Simulation summary

Crystal	System	Theory	Remark	Net s spin on the atom (in its PAW sphere) [electrons]	Net p spin on the atom (in its PAW sphere) [electrons]	Net d spin on the atom (in its PAW sphere) [electrons]
low-density amorphous structure of InGaZnO₄ at 4.75 grams per cubic centimetre	In atom (neighbours O at 1.98, 2.03, 2.09 and 2.21 Å; nearest metal Zn at 2.91 Å; 2.33 Å from the defect) at an O vacancy (charge +1; the missing O was bonded to 2 In and 1 Ga; nearest metals Ga at 1.7 Å, In at 2.0 Å, In at 2.3 Å, Ga at 3.3 Å and Zn at 3.8 Å)	LAK on r2SCAN geometries	a learned potential made the glass; this form is never the stable one in HSE06	0.001	-0.002	0.003